{"compound": "MnCu2F8", "space_group": "I-42m", "method": "r2SCAN+U", "formation energy [eV per atom]": -2.04}
{"compound": "chalcopyrite BeGeP2", "system": "conduction-band electrons", "method": "r2SCAN+SOC", "remark": "The undoped crystal's own electrons and holes change the coefficient by 10 μV/K or more up to 10¹⁸ per cm³ at 900 K, and the second set's often at heavier doping and lower temperature too. Those values hang on the gap, and on giving electrons and holes the same relaxation time. r2SCAN usually makes a gap too narrow. HSE06 gives these bands a gap of 1.58 eV", "peak τ-scaled power factor σS²/τ at 300 K under the constraint abs(S) ≥ 100 μV K⁻¹ [×10¹⁰ W/(m K² s)]": 5.2, "peak τ-scaled power factor σS²/τ at 600 K under the constraint abs(S) ≥ 100 μV K⁻¹ [×10¹⁰ W/(m K² s)]": 22}
{"compound": "Zn2GeSiP4", "space_group": "I-4", "system": "holes in the valence band", "method": "HSE06+SOC", "Seebeck coefficient α for a doping density of 1e+18/cm³ at 600 K [μV/K]": 628, "Seebeck coefficient α for a doping density of 1e+19/cm³ at 600 K [μV/K]": 431, "Seebeck coefficient α for a doping density of 1e+20/cm³ at 600 K [μV/K]": 244, "Seebeck coefficient α for a doping density of 1e+21/cm³ at 600 K [μV/K]": 90}
{"compound": "cubic CdKF3", "system": "holes in the valence band", "method": "HSE06+SOC", "Seebeck coefficient α for a doping density of 1e+18/cm³ at 300 K [μV/K]": 693, "Seebeck coefficient α for a doping density of 1e+19/cm³ at 300 K [μV/K]": 494, "Seebeck coefficient α for a doping density of 1e+20/cm³ at 300 K [μV/K]": 296, "Seebeck coefficient α for a doping density of 1e+21/cm³ at 300 K [μV/K]": 102}
{"compound": "NbO2F", "space_group": "Ima2", "method": "DFT-r2SCAN", "electronic contribution to the dielectric constant": 4.23, "ionic contribution to the dielectric constant": 44.6, "refr. index": 2.06, "birefringence δ": 0.331, "below-gap reflectance": 0.119, "electronic contribution to the polarizability [Å³ per formula unit]": 7.41}
{"compound": "SrVSeO6", "space_group": "P-31c", "system": "at 300 K", "method": "DFT-r2SCAN", "Λ_median of heat-carrying phonons [nm]": 20, "median group velocity v_g of the heat carriers [km s⁻¹]": 3.2, "median lifetime of heat-carrying phonons [ps]": 6.1}
{"compound": "In2Ag2Se3S", "space_group": "C2", "system": "holes in the valence band", "method": "HSE06+SOC", "peak τ-scaled power factor σS²/τ at 300 K under the constraint abs(S) ≥ 100 μV K⁻¹ [×10¹⁰ W/(m K² s)]": 6.4}
{"compound": "ReTeS", "space_group": "F-43m", "method": "r2SCAN+SOC", "remark": "The undoped crystal's own electrons and holes change the coefficient by 10 μV/K or more up to 10¹⁹ per cm³ at 300 K, up to 10¹⁹ at 600 K and up to 10²⁰ at 900 K, and the second set's often at heavier doping and lower temperature too. Those values hang on the gap, and on giving electrons and holes the same relaxation time. r2SCAN usually makes a gap too narrow. HSE06 gives these bands a gap of 0.43 eV", "S_undoped(300 K) [μV/K]": 42, "S_undoped(600 K) [μV/K]": 95, "S_undoped(900 K) [μV/K]": 122}
{"compound": "CaBiO2(NO3)", "space_group": "Imm2", "method": "r2SCAN+rVV10", "remark": "has imaginary modes", "frequency of the most unstable phonon mode [1/cm]": -197, "ω_max [1/cm]": 1528, "frequency of the highest longitudinal optical (LO) mode at the Γ point [1/cm]": 1507}
{"compound": "CeB4O8H2Cl", "space_group": "Cc", "method": "r2SCAN+U", "Cl a-axis RMS displacement at 298 K [Å]": 0.112, "b-axis RMS displacement of Cl at 298 K [Å]": 0.122, "√⟨u_c²⟩ of Cl at 298 K [Å]": 0.093}
{"compound": "RbIO4", "space_group": "I41/a", "system": "at 300 K", "method": "DFT-r2SCAN", "phonon thermal conductivity along the a axis [W m⁻¹ K⁻¹]": 0.96, "lattice thermal conductivity κ_l in the b direction [W m⁻¹ K⁻¹]": 0.96, "lattice thermal conductivity along [001] [W m⁻¹ K⁻¹]": 0.85}
{"compound": "AgTlI2", "space_group": "I4/mcm", "method": "HSE06+SOC", "900 K conductivity-to-relaxation-time ratio (undoped) [×10¹⁸ per Ω m s]": 9.2e-05}
{"compound": "B3 MgTe", "system": "at 300 K", "method": "r2SCAN+rVV10", "lattice component of thermal conductivity (κ_l) [W m⁻¹ K⁻¹]": 15, "isotopically pure lattice thermal conductivity [W m⁻¹ K⁻¹]": 16, "κ_ph with boundary scattering for 100 nm grains [W m⁻¹ K⁻¹]": 6.4, "lattice thermal diffusivity (D_lat) [mm²/s]": 13, "constant-volume heat capacity [MJ/(m³ K)]": 1.16, "anharmonic phonon line width in % of frequency (heat-capacity-weighted average)": 0.83}
{"compound": "IrSc3O6", "space_group": "R-3", "method": "DFT-r2SCAN", "√⟨u²⟩ per Cartesian component for Sc at 0 K [Å]": 0.040, "√⟨u²⟩ per Cartesian component for Ir at 0 K [Å]": 0.026, "√⟨u²⟩ per Cartesian component for O at 0 K [Å]": 0.053}
{"compound": "Ca4SbPO", "space_group": "I4mm", "method": "DFT-r2SCAN", "√⟨u_c²⟩ of Ca at 298 K [Å]": 0.105, "root-mean-square displacement of calcium perpendicular to the c axis at 298 K [Å]": 0.109, "√⟨u_c²⟩ of Sb at 298 K [Å]": 0.079, "root-mean-square displacement of antimony perpendicular to the c axis at 298 K [Å]": 0.091, "√⟨u_c²⟩ of P at 298 K [Å]": 0.086, "root-mean-square displacement of phosphorus perpendicular to the c axis at 298 K [Å]": 0.101}
{"compound": "CaN2", "space_group": "I4/mmm", "method": "DFT-r2SCAN", "average Ca vibrational frequency ω_av [1/cm]": 190, "average N vibrational frequency ω_av [1/cm]": 459}